Simulation summary

Within DFT (LDA), Nb3Ta3CP5 [R32] (remark: doubtful: it includes the strain energy of another functional's geometry) is found to have an energy of mixing from TaNbC2 and TaNbP2 in the P-6m2 structure of 52.06 meV/atom.